Simulation summary

* Na$_2$AcLuS$_4$ in P2/m: GGA-PBEsol bulk elastic modulus 43 GPa
* Li$_3$TaSe$_4$ in P$\bar{4}$3m: GGA-PBEsol bulk elastic modulus 10 GPa
* Na$_2$Sn$_2$O$_5$ in C2/m: MACE-MPA-0 (machine-learned potential) bulk elastic modulus 55 GPa
* Ga2 Hf1 Sb2 Ti1 in Imma: GGA-PBEsol bulk elastic modulus 99 GPa
* TiMoNi in Fmmm: EAM (force field) bulk elastic modulus 174 GPa
* Y$_2$Pt$_2$In in Immm: GGA-PBEsol bulk elastic modulus 116 GPa
* AgAuIn$_4$ in P4/mmm: r²SCAN bulk elastic modulus 60 GPa
* CdBePH in P3m1: PET-OMAD-S (machine-learned potential) bulk elastic modulus 59 GPa
* Sc$_3$SiC in Pm$\bar{3}$m: HSE bulk elastic modulus 117 GPa
* B$_6$P$_2$AsSb$_3$ in P3m1: PET-OMat-S (machine-learned potential) bulk elastic modulus 117 GPa
* tetragonal silicon disulfide: GGA-PBEsol bulk elastic modulus 27 GPa
* CoAlCu in I4mm: r²SCAN bulk elastic modulus 177 GPa
* Ca$_3$Sn$_2$PbSe$_6$ in C2/m: GGA-PBEsol bulk elastic modulus 54 GPa
* Co$_2$Ni$_4$Pt$_3$ in C2/m: GGA-PBEsol bulk elastic modulus 246 GPa
* BaRh2AsP in I4mm: GGA-PBEsol bulk elastic modulus 90 GPa
* CaPd$_2$PSb in I4mm: MACE-MPA-0 (machine-learned potential) bulk elastic modulus 78 GPa